At the RPBE//rev-vdW-DF2 level, the reaction CH3C(CH2)CH2* + O* → CH3C(CH)CH2* + OH* on the W(110) surface shows an activation energy Ea (reference: reactants adsorbed separately) of 1.44 eV.

According to HSE06 on r2SCAN+rVV10 geometries, polar orthorhombic (Pca21) HfO2 with Si on 6.25% of the cation sites ((111) film at -1% biaxial strain, one quasi-random Hf30Si2O64 cell, uniform polarization reversal with the polar and spacer layers swapping roles) (remark: not checked against measurements; may be too low, as this method's own top may lie elsewhere; another path to the same state is lower) has a barrier height for polarization switching of 13.3 meV per formula unit.

According to r2SCAN+rVV10, a freestanding (11-20)-oriented α-Al2O3 (corundum structure, R-3c) film 6 cation layers thick (1 oxygen per 36 Å² of each face exchanged for 2 fluorine apiece, indices for lattice parameters 4.8, 4.8 and 13.0 Å) (remark: not checked against measurements) has an average bond length of 2-fold coordinated surface F of 1.83 Å, an average Bader charge of 2-fold coordinated surface F of -0.88 e, an average bond length of 3-fold coordinated surface O of 1.84 Å, an average Bader charge of 3-fold coordinated surface O of -1.64 e, an average bond length of 4-fold coordinated surface O of 1.93 Å and an average Bader charge of 4-fold coordinated surface O of -1.67 e.

At the transition-state theory on r2SCAN-D4//PBE0-D3(BJ) level, the gas-phase reaction PH2(OEt) → PH + EtOH (remark: not checked against measurements; the products need a change of spin) shows a log10 k∞ (s⁻¹) at 200 °C of -14.6, a log10 k∞ (s⁻¹) at 300 °C of -9.7 and a log10 k∞ (s⁻¹) at 400 °C of -6.2.

According to HSE06 ΔSCF on r2SCAN+rVV10 geometries, a C atom (bonded to 2 H, N and C, and to Zr of the surface) of intact adsorbed Hf(NEtMe)4 on bare monoclinic ZrO2(-111) (coverage 0.75 per nm²) (remark: not checked against measurements) has a C 1s core-level shift with respect to C bound to 2 H, N and C in gaseous TEMAH of -0.07 eV.

According to r²SCAN, tantalum in an interstitial position (Ta_i) in α-quartz GeO2 (remark: the guest may have taken a host atom's site) has a d_min(Ta–O), q = +4 of 1.85 Å, a d_min(Ta–O), q = +3 of 1.80 Å and a d_min(Ta–O), q = +1 of 1.81 Å.

According to r²SCAN, manganese diffusing by the vacancy mechanism in TiC [Fm-3m] (on the C sublattice, in a pair with one C vacancy) (remark: this method missed its lab check; a lower path may be missing) has a diffusion activation energy at constant vacancy concentration of 1.78 eV.

At the TASK level, an O vacancy near the interface of nitrided SiO2 on the polar faces of 4H-SiC (3.9 Å into the amorphous SiO2 from interface 1, the Si face, (0001), of 4H-SiC against nitrided SiO2, at a site bonded to 2 Si) (remark: one site in one model; one charge is only metastable; the same calculation in HSE06 missed its lab check) shows a defect level (+1/0) above EV of 4H-SiC of -0.70 eV and a defect level (0/-1) above EV of 4H-SiC of 3.45 eV.

According to rev-vdW-DF2, MoHCp adsorbed on Mo(321) (remark: this method missed its lab check) has a formation energy relative to Mo(s), CH4(g) and H2(g) of 3.08 eV.

At the r²SCAN level, the hydrogen-fluorine pair (H_i–F_O) in monoclinic HfO2 [P21/c] (charge -2, at a 4-fold site of O, C1 symmetry, local vibrational mode: the 3rd highest of 3) shows a harmonic vibrational wavenumber of 975 cm⁻¹.

At the DD-r2SCAN level, zinc incorporated on the gallium sublattice (ZnGa) in monoclinic Ga2O3 (ground-state structure at each charge state q) (remark: not checked against measurements) shows a relaxation volume for q = -1, EF at the VBM of 4.0 Å3, a relaxation volume of the defect with charge -1, electron chemical potential at the CBM of -3.2 Å3, a change in formation energy per unit tensile biaxial strain in the (001) plane for charge state -1 with the Fermi level at the valence band maximum of -83 meV/% and a strain derivative of the defect formation energy under uniaxial tension along [100], charge state -1, Fermi level at the VBM of -17 meV/%.

According to transition-state theory on rev-vdW-DF2//r2SCAN+rVV10 (no better than guessing on published processes), the initial uptake of bis(ethylbenzene)molybdenum after the inhibitor bis(dimethylamino)dimethylsilane (100 Pa; a layer with a one-molecule gap in each cell wherever it stays) on bare W(110) vs. amorphous Si3N4, NH2 and NH densities 4.3 and 4.3 nm⁻² (at 10 Pa precursor) (remark: this method missed its lab check on sticking probabilities; first steps on ideal surfaces, not a film's selectivity; one patch of a glass that a learned potential made; the slab has a lower form; this approach missed its lab check on selectivity; uptake on Si3N4 is rough; uptake on W(110) may be too high) has a log10[uptake rate on W(110) / uptake rate on Si3N4] at 150 °C of 19.3, a log10[uptake rate on W(110) / uptake rate on Si3N4] at 250 °C of 16.9 and a log10[uptake rate on W(110) / uptake rate on Si3N4] at 350 °C of 15.3.

At the r2SCAN ΔSCF on r2SCAN+rVV10 geometries level, a C atom (in C14H17Ru; bonded to 3 C and Ru; one of 2 alike) of the adsorbed product of the step Ru(EtCp)2 → C14H17Ru* + H* (Ru(EtCp)2 dissociates at a C-H bond of an ethyl's CH3) on pristine Ir(111) (adsorbate coverage of 0.98 per nm²) (remark: not checked against measurements; the product may have lower forms) shows a core-level C 1s binding-energy shift (relative to C bonded to 3 C and Ru in gaseous Ru(EtCp)2, after adding the adsorbate-free surface's work function) of 0.07 eV, an initial-state part of the C 1s shift (relative to C bonded to 3 C and Ru in gaseous Ru(EtCp)2, after adding the adsorbate-free surface's work function) of 1.87 eV and a final-state (screening) part of the C 1s shift (relative to C bonded to 3 C and Ru in gaseous Ru(EtCp)2, after adding the adsorbate-free surface's work function) of -1.80 eV.

According to r²SCAN, Co at the (11-21)[1-100] symmetric tilt grain boundary in hcp Ru (1.19 solute atoms per nm²) (remark: this method missed its lab check) has a segregation energy at the most stable site, relative to the most stable site in bulk Ru (negative = bound) of -0.39 eV.

According to HSE06 on r2SCAN geometries, an O atom (bonded to 2 In and 1 Zn at 1.93 to 2.18 Å) in amorphous InGaZnO4 of low density (4.75 g/cm³) (defect-free, quenched sample 3) (remark: such values missed their lab check; a learned potential made the glass; the sign means little, as η is near 1) has a ¹⁷O quadrupolar coupling constant C_Q of -4.46 MHz.

At the PBEsol ΔSCF on r2SCAN+rVV10 geometries level, an I atom (bonded to 3 Cu of the surface; one of 3 alike) of reacted SiI4 (split into ISi (on Cu) and 3 × I (on Cu)) on pristine Cu(111) (adsorbate coverage of 1.14 per nm²) (remark: not checked against measurements; other products may be lower) shows an I 3d5/2 binding energy shift relative to I bonded to Si in gas-phase SiI4 (work function of the adsorbate-free surface added) of -2.21 eV.

At the r2SCAN+rVV10 level, the etch step *ReF5 + *F → ReF6(g) (the Re is an adatom, and takes F from the terrace) on Re(0001) bearing 8.6 terrace F per nm² (1.05 nm² surface cell) shows a r(Re-F) at the TS, bond formed of 2.32 Å, a Re–F separation at the saddle point (shortest of 3 bonds broken in the reaction) of 2.09 Å, a Re–F separation at the saddle point (longest of 3 bonds broken in the reaction) of 3.95 Å and a lower limit of the imaginary vibrational frequency at the transition state of 115 cm⁻¹.

According to LAK on r2SCAN geometries, an O atom (bonded to 2 In and 2 Zn; 2.68 Å from the defect) at interstitial H (charge -1; as H on metal; nearest metals Zn at 1.6 Å, Zn at 1.8 Å, In at 2.2 Å, Zn at 2.6 Å and Zn at 3.4 Å) in amorphous indium zinc oxide with an atomic In:Zn ratio of 1:3 (remark: such values missed their lab check; a learned potential made the glass; usually not the lowest form at this charge; includes a lasting rearrangement of the glass) has a ¹⁷O quadrupolar coupling constant C_Q of 2.63 MHz.

According to r2SCAN-D4//PBE0-D3(BJ), the gas-phase reaction Ir(mmp)3 → Ir(mmp)2 + mmp (mmp: 1-methoxy-2-methyl-2-propoxo) (remark: not checked against measurements) has a bond dissociation energy at 298 K (as an enthalpy) of 205.6 kJ mol⁻¹.

At the HSE06 level, iron incorporated on the silicon sublattice (FeSi) in zinc-blende Si0.5Ge0.5 [F-43m] (ordered alloy, total magnetic moment 5 μB for q = -1 and 4 μB for q = -2) shows a ΔQ (-1/-2) of 0.71 amu^½ Å and a maximum displacement of any atom between the q = -1 and q = -2 geometries of 0.02 Å.

At the DD-PBE0 level, interstitial O2 in a-InGaZnO with In:Ga:Zn = 1:3:6 (next to a void, where at charge 0 it settles as molecular O2 in the triplet state, both O atoms lacking bonds to metal cations) (remark: a learned potential made the glass; not checked against measurements, and a related check on crystals missed; one site in one model; includes a lasting rearrangement of the glass) shows a (0/-2) CTL below the CBM of 1.82 eV and a (-1/-2) CTL below the CBM of 2.08 eV.

According to LAK on r2SCAN geometries, a Ga atom (bonded to 5 O at 1.86 to 2.10 Å) in amorphous Ga-Zn oxide (Ga:Zn = 5:1) (defect-free, quenched sample 2) (remark: such values missed their lab check; a learned potential made the glass) has a ⁷¹Ga C_Q of -16.2 MHz.

At the r²SCAN level, a Zn atom (bonded to 4 O; 2.55 Å from the defect) at interstitial H (charge +1; as a hydroxyl; nearest metals Zn at 2.3 Å, Zn at 2.5 Å, Zn at 2.5 Å, In at 2.6 Å and Ga at 2.7 Å) in a-In–Ga–Zn–O with cation ratio In:Ga:Zn = 1:1:4 (remark: not checked against measurements; a learned potential made the glass; without the cell's charged background, about 0.2 eV higher per unit of positive charge; with the core hole its sign may differ) shows an initial-state Zn 1s core-level binding energy shift relative to the Zn average in the defect-free film of 0.04 eV and an initial-state Zn 1s core-level binding energy shift relative to the same atom in the defect-free structure of 0.02 eV.

According to LAK on r2SCAN geometries, In2O3 (cubic, Ia-3) with 6.25% Mo occupancy of the In sublattice (1.9×10²¹ cm⁻³) (neutral dopant in a periodic supercell, site coordinated by 6 O, undoped r2SCAN lattice parameters, site symmetry -3, without SOC) (remark: not checked against measurements; another form is close in energy, and other methods may prefer it; one dopant per cell can't show mixed charge states; dopant states pin the Fermi level, so the carrier count is an estimate) has a free-electron-to-donor ratio n/ND of 0.06.

According to RPBE + defect scattering theory, off-center Cl on the Pd site in PdSi [Pnma] (remark: not checked against measurements) has an orientationally averaged specific residual resistivity (dilute limit) of 32.6 μΩ cm per at.%.

According to r2SCAN+rVV10, an unsupported 8-cation-layer (001) slab cleaved from ferroelectric o-Hf0.5Zr0.5O2 (Pca21) (polarization along the c axis, alternating Hf/Zr layers, OH⁻ added to the positive side and H⁺ to the negative side, 1 of each per 26 Å² surface cell) (remark: not checked against measurements) has a polar displacement ratio u_mid/u_bulk (mid-film component along u_bulk) of 109 %, an absolute in-plane polar displacement of the cations with respect to the anions at mid-film of 0.003 Å and a polar displacement Δz (cation minus anion) in the central layers of the slab, toward the positive surface of 0.315 Å.

According to HSE06 on r2SCAN geometries, a Ga atom (neighbours O at 1.81, 1.81 and 1.83 Å; nearest metal Ga at 3.04 Å; 1.98 Å from the defect) with the most spin in its sphere at an O vacancy (charge +1; the missing O was bonded to 2 In and 1 Ga; nearest metals Ga at 2.0 Å, In at 2.1 Å, In at 2.2 Å, Ga at 3.7 Å and In at 3.7 Å) in amorphous indium gallium oxide with an atomic In:Ga ratio of 1:1 (remark: a learned potential made the glass; this form is never the stable one in HSE06) has a s-orbital spin population in the atom's PAW sphere of 0.037 electrons, a p-electron spin moment of the atom within its PAW sphere of 0.052 electrons and a d contribution to the atomic spin moment inside the PAW sphere of 0.010 electrons.

According to ωB97X-D3(BJ), the formation of Cu(CH3N(CH3)CHCH(CH3)O)(dmap) and H2 from Cu(dmap)2 and atomic hydrogen by gas-phase abstraction (dmap: 1-dimethylamino-2-propoxide) has a ΔSr(T = 298 K, P = 1 bar) of 29.6 J/(mol K) and a zero-point energy correction to the reaction enthalpy of -9.0 kJ mol⁻¹.

At the scalar-relativistic r2SCAN level, an isolated pair of neutral Sc and Zn atoms (lowest electronic state found, spin-unrestricted) shows a net number of unpaired spins at a separation of 0.2 Å of 3, a net number of unpaired spins at a separation of 0.25 Å of 3, a net number of unpaired spins at a separation of 0.3 Å of 3, a net number of unpaired spins at a separation of 0.35 Å of 1, a net number of unpaired spins at a separation of 0.4 Å of 1 and a net number of unpaired spins at a separation of 0.45 Å of 3.

At the r2SCAN+rVV10//rev-vdW-DF2 level, Al(N(CH3)2)2Cl on Al-terminated RuAl(100) (remark: the same calculation in rev-vdW-DF2 missed its lab check on binding energies) shows a Gibbs free energy change on adsorption (harmonic) at 200 °C and 10 Pa of -1.74 eV, a Gibbs free energy change on adsorption (harmonic) at 300 °C and 10 Pa of -1.42 eV and a Gibbs free energy change on adsorption (harmonic) at 400 °C and 10 Pa of -1.09 eV.

At the ωB97M-V//ωB97X-D3(BJ) level, the gas-phase dissociation SnH2(NCMe)⁻ (in loosely held pieces) → SnH(NCMe)⁻ (as loosely held pieces) + H (NCMe: acetonitrile) (remark: not checked against measurements) shows a fragmentation energy at 0 K of 2.68 eV.

According to harmonic transition-state theory on r2SCAN+rVV10//rev-vdW-DF2, the H-transfer step from adsorbed CH3CH(C)NCHCNC(CH2)CH2 to the Ni(111) surface, CH3CH(C)NCHCNC(CH2)CH2* → CH3CH(C)NCHCNC(CH)CH2* + H* (remark: the same calculation in rev-vdW-DF2 missed its lab check on barriers) has a log10(kf/s⁻¹) at 200 °C of 2.4, a log10(kf/s⁻¹) at 300 °C of 4.3, a log10(kf/s⁻¹) at 400 °C of 5.7 and a lg(k_rev/s⁻¹) at 300 °C, site-normalised, unit coverages of 7.8.